Relaxed structures from a DFT study of these cases:
- an O vacancy with added H and F near the interface of amorphous Al2O3 on β-Ga2O3(-201)
- an O vacancy near the interface of amorphous Al2O3 on β-Ga2O3(-201)

They can include metastable forms and reference structures, such as a clean host or a free molecule. Learned potentials proposed many of the starting structures, and made any amorphous part.

A periodic cell (Al48FGa60HO161, charge +2), relaxed in r2SCAN:
271
Lattice="10.5862 0 0 0.3246 10.5813 0 0 0 25.3893" pbc="T T T"
Al 0.451 9.922 0.026
Ga 5.954 8.664 0.144
Ga 3.671 6.64 0.24
Ga 9.871 2.24 0.339
Ga 7.812 0.134 0.42
Ga 1.695 4.204 0.473
O 3.381 4.838 0.821
O 5.438 6.929 0.796
O 7.619 9.047 1.007
O 0.981 2.632 1.073
O 0.403 5.482 1.085
O 4.764 9.944 1.101
O 9.582 0.453 1.155
O 3.883 1.899 1.242
O 6.199 4.01 1.167
O 8.39 6.113 1.165
O 6.653 1.43 1.254
O 2.599 7.687 1.282
O 10.485 8.48 1.302
O 1.843 10.416 1.308
O 8.799 3.376 1.386
Ga 6.456 5.87 2.029
Ga 4.344 3.75 2.096
Ga 2.076 1.584 2.237
Ga 8.693 8.011 2.191
Ga 3.207 9.264 2.172
Ga 1.038 7.177 2.254
Ga 5.064 0.785 2.428
Ga 7.271 2.889 2.487
Ga 9.381 4.935 2.491
Ga 10.841 10.102 2.625
O 4.94 5.297 3.137
O 2.756 3.202 3.155
O 7.122 7.352 3.153
O 3.316 0.373 3.301
O 5.508 2.513 3.337
O 9.898 6.707 3.262
O 7.67 4.625 3.362
O 2.075 6.022 3.432
O 4.288 8.18 3.418
O 1.49 8.823 3.407
O 9.258 9.44 3.449
O 0.626 1.062 3.487
O 6.462 10.245 3.5
O 8.331 1.756 3.595
O 10.523 3.913 3.568
Ga 3.786 6.488 3.961
Ga 5.988 8.527 4.015
Ga 1.66 4.349 4.073
Ga 7.797 0.093 4.157
Ga 10.013 2.25 4.156
Ga 9.766 6.881 5.134
Ga 3.203 0.519 5.158
Ga 5.389 2.646 5.196
Ga 7.57 4.766 5.21
Ga 1.39 8.954 5.247
O 4.904 0.958 5.723
O 9.274 5.207 5.734
O 7.084 3.082 5.76
O 0.858 7.281 5.752
O 3.073 9.434 5.762
O 4.234 3.841 5.941
O 1.5 4.486 5.939
O 6.421 5.965 5.944
O 3.673 6.607 5.87
O 8.622 8.058 5.949
O 5.872 8.713 5.9
O 7.699 0.262 5.999
O 2.073 1.714 5.968
O 9.882 2.388 6.004
O 10.807 10.168 5.986
Ga 4.863 5.385 6.933
Ga 7.065 7.494 6.949
Ga 4.11 8.355 6.941
Ga 0.518 1.133 6.985
Ga 8.121 2.027 7.014
Ga 2.691 3.252 6.968
Ga 10.304 4.144 6.986
Ga 1.912 6.236 6.956
Ga 9.248 9.59 6.981
Ga 6.267 10.485 6.973
O 9.335 0.779 8.012
O 6.564 1.444 8.017
O 0.934 2.901 8
O 8.75 3.57 8.025
O 3.119 5.025 7.985
O 0.367 5.657 8.018
O 5.293 7.131 7.97
O 2.545 7.778 7.975
O 7.478 9.235 7.988
O 4.732 9.892 7.994
O 1.547 0.078 8.244
O 3.727 2.201 8.22
O 5.898 4.334 8.215
O 8.093 6.44 8.223
O 10.281 8.539 8.236
Ga 3.254 0.511 8.761
Ga 5.416 2.653 8.773
Ga 7.589 4.77 8.779
Ga 9.794 6.857 8.78
Ga 1.399 8.965 8.776
Ga 0.818 3.047 9.847
Ga 2.997 5.165 9.84
Ga 5.184 7.277 9.822
Ga 7.377 9.378 9.837
Ga 9.231 0.91 9.857
O 2.506 3.492 10.431
O 4.681 5.616 10.435
O 6.868 7.711 10.429
O 9.054 9.824 10.448
O 0.318 1.384 10.46
O 3.14 0.657 10.637
O 5.318 2.787 10.646
O 4.027 8.457 10.624
O 6.218 10.58 10.614
O 8.083 2.111 10.659
O 10.249 4.234 10.652
O 7.495 4.903 10.659
O 1.854 6.348 10.675
O 9.69 7.002 10.658
O 1.277 9.105 10.65
Ga 1.384 0.291 11.638
Ga 6.509 1.531 11.62
Ga 8.694 3.664 11.632
Ga 4.67 9.994 11.61
Ga 3.553 2.426 11.655
Ga 5.715 4.553 11.655
Ga 0.292 5.772 11.662
Ga 7.908 6.654 11.661
Ga 2.483 7.886 11.659
Ga 10.114 8.749 11.669
O 4.765 1.187 12.701
O 2.01 1.823 12.681
O 6.934 3.321 12.71
O 4.17 3.965 12.683
O 9.136 5.448 12.746
O 6.361 6.071 12.708
O 8.56 8.169 12.688
O 2.909 9.628 12.685
O 10.737 10.304 12.664
O 0.712 7.551 12.798
O 7.538 0.483 12.879
O 1.302 4.701 12.891
O 5.702 8.942 12.853
O 9.679 2.663 12.96
O 3.486 6.864 12.957
Ga 9.247 0.927 13.355
Ga 0.837 3.018 13.411
Ga 2.993 5.164 13.441
Ga 5.193 7.284 13.445
Ga 7.399 9.366 13.403
Al 6.721 3.438 14.446
Al 2.848 9.734 14.447
Al 4.713 1.221 14.48
Al 9.142 5.71 14.496
Al 0.624 7.663 14.601
F 8.373 4.104 14.937
O 6.32 1.805 14.997
O 4.493 10.194 14.978
O 10.762 6.001 15.124
O 1.362 0.247 15.21
O 9.178 0.995 15.226
O 5.646 4.611 15.215
O 2.223 8.236 15.169
O 3.604 2.352 15.322
O 0.774 2.868 15.278
O 2.872 5.064 15.261
O 8.011 6.763 15.316
O 5.348 7.425 15.307
O 7.31 9.534 15.26
O 10.037 8.767 15.421
Al 6.439 6.15 15.948
Al 2.021 1.73 15.964
Al 7.385 0.719 16.075
Al 4.075 3.95 16.103
Al 5.614 9.082 16.159
Al 10.6 10.329 16.176
Al 9.817 2.596 16.377
Al 1.378 5.152 16.446
Al 8.489 8.333 16.441
O 8.04 2.399 16.947
Al 2.419 8.266 16.967
O 5.743 0.144 17.115
O 10.484 4.147 17.201
O 0.107 1.286 17.281
O 1.543 6.76 17.349
O 4.006 9.062 17.269
O 8.718 10.239 17.266
O 2.658 4.143 17.417
O 6.995 5.272 17.364
O 6.771 8.086 17.353
O 2.702 1.054 17.524
O 1.119 9.413 17.463
O 5.121 3.568 17.651
O 9.34 7.216 17.704
Al 4.176 0.142 17.929
Al 7.007 3.443 18.063
Al 1.253 0.353 18.276
Al 8.249 5.962 18.374
Al 3.819 4.111 18.721
Al 0.358 7.436 18.692
Al 7.635 0.459 18.798
H 9.694 1.133 18.798
Al 10.23 4.132 18.956
O 8.476 4.269 18.997
O 6.608 1.917 19.111
Al 6.624 8.238 19.139
O 9.169 1.005 19.611
O 10.708 5.771 19.567
O 2.095 7.916 19.624
O 4.394 0.427 19.677
O 4.156 5.56 19.658
O 7.506 6.798 19.742
O 4.925 8.33 19.722
O 7.592 9.594 19.761
O 1.135 0.184 19.947
O 0.494 2.908 19.883
O 10.276 8.597 19.925
O 3.497 2.925 19.992
Al 3.596 7.17 20.131
Al 5.223 2.079 20.284
Al 1.97 3.09 20.848
Al 4.415 9.704 20.818
Al 10.571 1.322 20.944
Al 1.223 9.1 20.859
O 5.822 3.714 20.959
Al 9.016 9.4 21.002
Al 5.009 5.28 21.344
Al 0.329 5.819 21.327
Al 7.967 6.417 21.424
O 1.677 4.673 21.687
O 9.248 5.198 21.837
O 4.071 6.849 21.808
O 2.9 9.432 21.768
O 10.525 10.262 21.828
O 5.409 1.465 21.968
O 1.567 1.825 21.962
O 0.881 7.344 22.007
O 8.631 7.941 22.006
O 6.382 6.213 22.081
O 5.551 9.294 22.089
O 9.468 2.185 22.201
O 8.13 10.537 22.253
Al 6.155 0.055 22.755
Al 5.611 3.121 22.776
O 4.277 4.375 22.752
Al 5.466 7.621 22.85
Al 8.888 3.706 22.907
Al 9.223 0.634 23.217
Al 2.652 4.75 23.202
O 7.194 3.695 23.496
Al 3.096 9.4 23.574
Al 1.738 1.708 23.701
Al 0.977 7.354 23.753
Al 8.609 8.204 23.778
O 6.891 7.918 24.015
O 3.058 0.521 24.102
O 2.059 3.393 24.163
O 2.199 6.131 24.219
O 4.257 8.151 24.192
O 1.509 8.949 24.248
O 0.222 1.001 24.326
O 9.874 6.981 24.266
O 5.274 2.4 24.41
O 9.767 4.094 24.407
O 9.404 9.692 24.365
O 6.21 10.48 24.503
O 8.249 1.638 24.645
Al 4.494 0.955 25.158
Al 6.816 2.868 25.166
Al 9.588 5.593 25.322

A periodic cell (Al48FGa60HO161, charge +2), relaxed in r2SCAN:
271
Lattice="10.5862 0 0 0.3246 10.5813 0 0 0 25.3893" pbc="T T T"
Al 0.441 9.929 0.024
Ga 5.944 8.67 0.145
Ga 3.664 6.646 0.235
Ga 9.865 2.245 0.337
Ga 7.804 0.137 0.418
Ga 1.689 4.208 0.475
O 3.374 4.843 0.826
O 5.43 6.932 0.798
O 7.61 9.052 1.012
O 0.976 2.637 1.077
O 0.395 5.485 1.086
O 4.757 9.947 1.106
O 9.575 0.456 1.157
O 3.877 1.903 1.246
O 6.196 4.012 1.169
O 8.383 6.116 1.167
O 6.647 1.431 1.26
O 2.595 7.689 1.284
O 10.479 8.482 1.302
O 1.837 10.42 1.309
O 8.8 3.377 1.394
Ga 6.452 5.873 2.024
Ga 4.34 3.753 2.095
Ga 2.073 1.586 2.236
Ga 8.689 8.013 2.188
Ga 3.203 9.266 2.171
Ga 1.033 7.178 2.251
Ga 5.063 0.785 2.426
Ga 7.27 2.889 2.486
Ga 9.381 4.935 2.488
Ga 10.838 10.103 2.622
O 4.94 5.296 3.139
O 2.757 3.201 3.16
O 7.12 7.351 3.153
O 3.315 0.373 3.302
O 5.507 2.513 3.34
O 9.897 6.707 3.261
O 7.671 4.624 3.364
O 2.072 6.024 3.434
O 4.284 8.181 3.421
O 1.488 8.823 3.405
O 9.257 9.439 3.448
O 0.626 1.061 3.489
O 6.458 10.246 3.506
O 8.329 1.759 3.603
O 10.522 3.915 3.572
Ga 3.785 6.487 3.956
Ga 5.987 8.526 4.01
Ga 1.659 4.35 4.071
Ga 7.797 0.092 4.154
Ga 10.015 2.251 4.153
Ga 9.772 6.873 5.132
Ga 3.209 0.511 5.157
Ga 5.396 2.638 5.196
Ga 7.58 4.758 5.209
Ga 1.397 8.947 5.243
O 4.907 0.952 5.73
O 9.282 5.201 5.739
O 7.088 3.077 5.768
O 0.864 7.275 5.75
O 3.079 9.426 5.762
O 1.508 4.479 5.941
O 3.68 6.597 5.871
O 8.628 8.054 5.942
O 5.876 8.702 5.899
O 7.705 0.254 5.998
O 2.08 1.705 5.972
O 9.898 2.382 6.005
O 4.246 3.829 5.956
O 6.432 5.952 5.955
O 10.813 10.159 5.982
Ga 4.87 5.378 6.934
Ga 7.076 7.488 6.944
Ga 4.116 8.343 6.937
Ga 0.526 1.122 6.982
Ga 8.133 2.014 7.006
Ga 2.696 3.243 6.969
Ga 10.32 4.136 6.986
Ga 1.918 6.23 6.953
Ga 9.258 9.578 6.976
Ga 6.276 10.473 6.969
O 9.347 0.768 8.003
O 6.573 1.433 8.015
O 0.956 2.899 8.016
O 8.767 3.556 8.015
O 3.124 5.014 7.989
O 0.377 5.651 8.02
O 5.298 7.117 7.976
O 2.554 7.766 7.975
O 7.484 9.225 7.985
O 4.742 9.876 7.993
O 1.554 0.061 8.235
O 3.725 2.191 8.231
O 5.903 4.331 8.235
O 8.11 6.439 8.214
O 10.287 8.526 8.235
Ga 7.614 4.763 8.746
Ga 3.259 0.492 8.751
Ga 5.418 2.64 8.754
Ga 9.807 6.846 8.793
Ga 1.405 8.95 8.776
Ga 9.253 0.903 9.846
Ga 2.986 5.166 9.834
Ga 5.194 7.271 9.824
Ga 7.386 9.361 9.835
Ga 0.856 3.04 9.867
O 0.346 1.368 10.441
O 4.669 5.605 10.449
O 6.88 7.693 10.432
O 9.061 9.819 10.436
O 2.552 3.493 10.485
O 3.148 0.629 10.627
O 8.101 2.114 10.621
O 5.308 2.779 10.643
O 7.539 4.905 10.627
O 4.027 8.434 10.627
O 1.278 9.091 10.646
O 6.217 10.569 10.6
O 10.287 4.239 10.654
O 1.852 6.349 10.663
O 9.696 6.989 10.671
Ga 5.803 4.557 11.523
Ga 1.378 0.27 11.638
Ga 6.548 1.506 11.58
Ga 3.58 2.352 11.646
Ga 8.731 3.658 11.636
Ga 4.672 9.969 11.609
Ga 0.315 5.766 11.694
Ga 7.938 6.65 11.689
Ga 2.482 7.865 11.671
Ga 10.117 8.745 11.666
O 6.959 3.313 12.634
O 4.737 1.149 12.712
O 2.036 1.804 12.673
O 6.367 6.04 12.686
O 8.563 8.175 12.685
O 2.889 9.595 12.678
O 10.727 10.299 12.655
O 7.535 0.476 12.849
O 9.157 5.415 12.772
O 0.715 7.537 12.796
O 5.708 8.921 12.832
O 9.737 2.627 12.88
O 4.393 3.87 12.913
O 1.398 4.669 12.862
O 3.514 6.805 12.945
Ga 9.236 0.936 13.347
Ga 0.865 3.007 13.408
Ga 5.211 7.268 13.443
Ga 7.396 9.367 13.403
Ga 3.05 5.129 13.514
Al 5.949 3.425 14.049
Al 2.767 9.708 14.44
Al 4.594 1.131 14.518
Al 9.177 5.603 14.556
Al 0.577 7.668 14.606
O 6.158 1.855 14.912
O 4.417 10.107 14.963
F 8.829 3.977 15.124
O 0.203 6.011 15.129
O 1.292 0.239 15.179
O 9.104 1.026 15.194
O 5.525 4.62 15.248
O 2.175 8.221 15.18
O 7.263 9.546 15.243
O 0.752 2.89 15.25
O 2.838 5.043 15.31
O 8.001 6.68 15.303
O 5.359 7.404 15.3
O 3.522 2.322 15.352
O 9.982 8.776 15.405
Al 6.42 6.083 15.912
Al 7.303 0.799 16.03
Al 1.898 1.713 15.994
Al 3.993 3.916 16.192
Al 5.578 9.067 16.162
Al 10.495 10.361 16.181
Al 9.712 2.717 16.266
Al 8.45 8.344 16.437
Al 1.345 5.175 16.478
O 7.968 2.35 16.979
Al 2.367 8.293 16.984
O 5.667 0.18 17.05
O 0.087 1.352 17.209
O 10.491 4.174 17.217
O 8.693 10.257 17.223
O 3.97 9.057 17.281
O 6.935 5.269 17.374
O 1.509 6.783 17.375
O 6.757 8.13 17.358
O 2.644 1.044 17.529
O 2.624 4.171 17.481
O 1.051 9.439 17.458
O 5.073 3.549 17.69
O 9.302 7.221 17.699
Al 4.127 0.149 17.923
Al 6.962 3.437 18.054
Al 1.172 0.381 18.268
Al 8.205 5.965 18.361
Al 0.316 7.444 18.694
Al 7.652 0.503 18.762
H 9.666 1.321 18.771
Al 3.796 4.128 18.771
Al 10.211 4.149 18.953
O 8.454 4.275 18.979
O 6.584 1.919 19.127
Al 6.621 8.271 19.14
O 9.174 1.066 19.574
O 10.682 5.788 19.578
O 2.085 7.943 19.629
O 4.371 0.44 19.67
O 4.145 5.581 19.681
O 7.488 6.817 19.738
O 4.921 8.348 19.731
O 7.601 9.633 19.742
O 1.11 0.204 19.943
O 0.472 2.928 19.893
O 10.256 8.611 19.927
O 3.477 2.935 20.028
Al 3.586 7.195 20.138
Al 5.204 2.083 20.289
Al 1.209 9.121 20.847
Al 4.398 9.723 20.817
Al 10.549 1.339 20.937
Al 1.943 3.101 20.861
O 5.801 3.727 20.969
Al 8.994 9.408 21.001
Al 0.31 5.831 21.332
Al 4.995 5.298 21.356
Al 7.95 6.426 21.416
O 1.657 4.684 21.698
O 9.229 5.208 21.841
O 4.056 6.871 21.819
O 2.883 9.453 21.769
O 10.497 10.28 21.818
O 5.387 1.475 21.975
O 1.541 1.832 21.969
O 0.865 7.354 22.01
O 8.614 7.949 22.003
O 6.37 6.228 22.085
O 5.53 9.311 22.095
O 9.446 2.196 22.203
O 8.11 10.543 22.259
Al 6.137 0.069 22.759
Al 5.593 3.134 22.778
O 4.267 4.397 22.77
Al 8.871 3.717 22.907
Al 5.453 7.636 22.85
Al 9.206 0.644 23.214
Al 2.638 4.762 23.207
O 7.178 3.703 23.5
Al 3.085 9.41 23.572
Al 1.725 1.715 23.703
Al 0.965 7.365 23.753
Al 8.597 8.213 23.774
O 6.879 7.93 24.017
O 3.045 0.53 24.107
O 2.049 3.401 24.166
O 2.186 6.141 24.227
O 4.246 8.163 24.2
O 1.498 8.958 24.249
O 0.208 1.01 24.329
O 9.862 6.991 24.268
O 5.26 2.409 24.414
O 9.753 4.1 24.408
O 9.393 9.7 24.365
O 6.198 10.49 24.509
O 8.236 1.645 24.65
Al 4.481 0.963 25.158
Al 6.806 2.873 25.162
Al 9.58 5.6 25.319

A periodic cell (Al48FGa60HO161, charge +2), relaxed in r2SCAN:
271
Lattice="10.5862 0 0 0.3246 10.5813 0 0 0 25.3893" pbc="T T T"
Al 0.466 9.934 0.042
Ga 5.972 8.684 0.14
Ga 3.685 6.656 0.226
Ga 7.835 0.148 0.437
Ga 9.884 2.256 0.362
Ga 1.695 4.234 0.451
O 3.386 4.854 0.814
O 5.452 6.944 0.79
O 7.61 9.076 1.041
O 0.992 2.67 1.089
O 0.408 5.517 1.077
O 4.765 9.952 1.103
O 9.595 0.474 1.189
O 3.887 1.913 1.234
O 6.21 4.018 1.152
O 8.393 6.137 1.165
O 6.652 1.436 1.259
O 2.612 7.693 1.281
O 10.492 8.493 1.313
O 1.853 10.43 1.316
O 8.82 3.389 1.413
Ga 6.464 5.883 2.02
Ga 4.347 3.761 2.083
Ga 2.084 1.599 2.232
Ga 1.045 7.183 2.242
Ga 8.697 8.022 2.19
Ga 3.217 9.274 2.164
Ga 5.073 0.792 2.414
Ga 7.275 2.898 2.476
Ga 9.387 4.946 2.481
Ga 10.849 10.11 2.637
O 4.946 5.306 3.126
O 2.772 3.208 3.162
O 7.128 7.357 3.16
O 3.324 0.384 3.295
O 5.511 2.523 3.33
O 9.902 6.713 3.259
O 7.67 4.636 3.355
O 2.076 6.032 3.43
O 4.289 8.19 3.42
O 1.498 8.829 3.406
O 0.638 1.074 3.495
O 9.266 9.443 3.463
O 6.458 10.258 3.511
O 8.327 1.768 3.601
O 10.525 3.931 3.576
Ga 3.791 6.494 3.945
Ga 5.992 8.535 4.005
Ga 7.799 0.102 4.148
Ga 10.014 2.263 4.141
Ga 1.667 4.356 4.062
Ga 3.204 0.519 5.145
Ga 9.763 6.879 5.123
Ga 5.387 2.645 5.182
Ga 7.567 4.765 5.198
Ga 1.393 8.95 5.24
O 4.898 0.963 5.727
O 9.266 5.211 5.738
O 7.076 3.085 5.763
O 0.851 7.282 5.752
O 3.07 9.439 5.764
O 4.232 3.837 5.933
O 1.5 4.485 5.931
O 6.417 5.958 5.941
O 3.671 6.606 5.861
O 8.619 8.051 5.948
O 5.869 8.711 5.895
O 7.695 0.26 5.995
O 2.074 1.71 5.961
O 9.878 2.386 5.995
O 10.806 10.162 5.98
Ga 4.858 5.379 6.918
Ga 1.911 6.229 6.941
Ga 7.06 7.488 6.936
Ga 4.108 8.349 6.927
Ga 0.515 1.13 6.965
Ga 8.116 2.022 7.002
Ga 2.69 3.248 6.952
Ga 10.301 4.138 6.97
Ga 9.243 9.587 6.965
Ga 6.263 10.48 6.96
O 9.328 0.771 8.001
O 6.563 1.433 8.02
O 0.931 2.894 7.982
O 8.748 3.56 8.022
O 3.116 5.019 7.974
O 0.364 5.65 8.008
O 5.286 7.121 7.961
O 2.542 7.771 7.965
O 7.469 9.227 7.98
O 4.733 9.882 7.992
O 1.538 0.077 8.234
O 3.719 2.199 8.217
O 5.884 4.328 8.215
O 8.078 6.434 8.222
O 10.267 8.538 8.229
Ga 3.248 0.504 8.739
Ga 1.39 8.96 8.747
Ga 5.41 2.643 8.763
Ga 7.58 4.758 8.761
Ga 9.785 6.849 8.752
Ga 9.216 0.894 9.839
Ga 0.813 3.032 9.82
Ga 2.99 5.15 9.824
Ga 5.173 7.256 9.806
Ga 7.358 9.364 9.821
O 0.302 1.374 10.442
O 2.493 3.482 10.423
O 4.668 5.601 10.44
O 6.852 7.698 10.427
O 9.029 9.814 10.448
O 3.135 0.642 10.619
O 5.304 2.766 10.645
O 10.242 4.224 10.614
O 7.474 4.872 10.65
O 1.844 6.341 10.646
O 9.672 6.989 10.635
O 4.02 8.437 10.61
O 1.258 9.094 10.623
O 6.211 10.56 10.629
O 8.067 2.084 10.655
Ga 1.364 0.275 11.605
Ga 6.496 1.513 11.625
Ga 3.545 2.408 11.636
Ga 8.693 3.642 11.593
Ga 0.284 5.76 11.618
Ga 7.893 6.627 11.632
Ga 2.467 7.874 11.626
Ga 10.099 8.736 11.641
Ga 4.651 9.976 11.595
Ga 5.699 4.523 11.655
O 2.88 9.604 12.642
O 10.716 10.29 12.648
O 4.74 1.167 12.714
O 2.005 1.8 12.651
O 6.911 3.262 12.719
O 4.149 3.948 12.681
O 9.12 5.413 12.696
O 6.351 6.04 12.704
O 8.554 8.132 12.688
O 0.681 7.545 12.768
O 5.69 8.915 12.842
O 7.519 0.471 12.909
O 9.687 2.658 12.911
O 1.29 4.708 12.863
O 3.458 6.861 12.949
Ga 9.241 0.932 13.349
Ga 0.848 3.011 13.357
Ga 2.976 5.157 13.436
Ga 5.173 7.255 13.414
Ga 7.389 9.34 13.363
Al 9.132 5.64 14.432
Al 2.792 9.702 14.396
Al 4.616 1.169 14.49
Al 6.717 3.327 14.453
Al 0.547 7.669 14.561
F 8.384 4.04 14.886
O 4.435 10.102 14.919
O 1.352 0.265 15.136
O 6.26 1.716 15.057
O 10.717 6.008 15.087
O 9.243 1.075 15.195
O 0.824 2.95 15.221
O 5.649 4.504 15.218
O 2.124 8.245 15.152
O 2.878 5.066 15.259
O 7.964 6.653 15.264
O 5.299 7.324 15.296
O 7.284 9.401 15.256
O 3.557 2.304 15.37
O 9.953 8.791 15.415
Al 6.387 6.039 15.909
Al 1.942 1.716 16.03
Al 10.65 10.401 16.044
Al 6.994 0.429 16.1
Al 4.036 3.911 16.118
Al 5.444 8.949 16.176
Al 9.906 2.698 16.27
Al 8.433 8.116 16.315
Al 1.37 5.165 16.437
O 5.494 0.034 17.015
O 8.172 2.71 16.978
Al 2.285 8.287 16.962
O 0.183 1.385 17.146
H 8.236 1.743 17.241
O 10.496 4.205 17.183
O 1.465 6.77 17.333
O 6.755 8.088 17.334
O 3.893 8.97 17.259
O 8.178 0.176 17.36
O 2.635 4.145 17.415
O 6.964 5.305 17.39
O 1.009 9.479 17.418
O 2.612 0.993 17.565
O 5.099 3.604 17.672
O 9.302 7.214 17.674
Al 4.031 0.047 17.971
Al 6.96 3.564 18.154
Al 1.077 0.405 18.32
Al 8.222 5.998 18.407
Al 3.784 4.142 18.734
Al 0.33 7.43 18.722
Al 10.21 4.134 18.942
Al 7.699 0.547 19.041
O 8.457 4.33 19.049
O 6.616 1.979 19.081
Al 6.603 8.271 19.133
O 4.144 5.593 19.645
O 10.691 5.771 19.564
O 2.073 7.916 19.594
O 4.385 0.445 19.672
O 7.473 6.835 19.748
O 4.892 8.375 19.692
O 0.455 2.881 19.849
O 7.505 9.613 19.782
O 10.276 8.593 19.928
O 1.154 0.158 19.979
O 9.122 0.696 19.973
O 3.466 2.94 19.983
Al 3.582 7.202 20.12
Al 5.188 2.102 20.262
Al 1.924 3.076 20.83
Al 4.417 9.728 20.832
O 5.806 3.744 20.914
Al 1.215 9.09 20.893
Al 9.065 9.581 20.947
Al 10.531 1.27 20.955
Al 5.016 5.317 21.334
Al 0.321 5.83 21.327
Al 7.983 6.496 21.432
O 1.66 4.666 21.669
O 9.243 5.24 21.846
O 4.088 6.879 21.789
O 2.914 9.419 21.773
O 5.427 1.486 21.939
O 1.567 1.822 21.957
O 0.911 7.344 21.998
O 8.652 8.025 21.963
O 10.608 10.221 21.954
O 6.396 6.237 22.084
O 5.558 9.319 22.092
O 9.506 2.208 22.256
O 8.148 10.556 22.336
O 4.282 4.397 22.733
Al 6.163 0.079 22.763
Al 5.614 3.14 22.755
Al 5.484 7.646 22.849
Al 8.899 3.733 22.915
Al 2.648 4.752 23.179
Al 9.256 0.652 23.256
O 7.194 3.702 23.476
Al 3.102 9.406 23.576
Al 1.737 1.716 23.691
Al 0.985 7.371 23.745
Al 8.626 8.278 23.722
O 6.915 7.955 24.008
O 3.059 0.531 24.096
O 2.062 3.402 24.154
O 2.198 6.132 24.206
O 9.875 7.031 24.247
O 4.265 8.153 24.19
O 1.524 8.953 24.268
O 0.238 1.024 24.369
O 5.274 2.412 24.39
O 9.761 4.144 24.417
O 9.412 9.725 24.421
O 6.196 10.497 24.507
O 8.262 1.671 24.681
Al 4.49 0.971 25.148
Al 6.818 2.877 25.146
Al 9.591 5.651 25.309
